Computed values

formula & space group & case & functional & remark & result \\
\hline
Heusler TiCo$_2$Al & - & uniaxial [110] strain of +1% & r²SCAN & without LO-TO splitting & top zone-centre optical mode 353 cm⁻¹ \\
FePt$_2$Ni & P4/mmm, no. 123 & uniaxial [001] strain of -2.25% & rev-vdW-DF2 & - & net magnetization 1.16 μB/atom \\
Ca$_2$Co$_4$B$_4$ON & Cmmm, no. 65 & uniaxial [100] strain of +1.2% & TASK & - & theoretical bandgap energy 0.00 eV \\
PtAg$_5$ & P4/mmm, no. 123 & - & TM & - & ΔH$_f$ 0.00 eV/atom \\
Y2SeS2 & C2/m & - & r²SCAN & - & static ε$_r$ 15.0 \\
Y$_3$AlGeO$_8$ & Cm, no. 8 & - & r2SCAN+rVV10 & - & volume 12.9 A^3/atom \\
LuSc$_2$InN & P4/mmm, no. 123 & - & GGA-PBEsol & - & average DOS within approximately ±0.2 eV of the Fermi level 0.438 states/eV per atom; modulus of rigidity (Hill average) 85.18 GPa; Hill-averaged Young's modulus 203.5 GPa; C11 221.9 GPa; C12 61.90 GPa; C13 47.91 GPa \\
Mg$_2$Ga$_2$Se$_3$Te$_2$ & P$\bar{3}$m1, no. 164 & - & DFT-LDA & - & volume 24.8 A^3/atom \\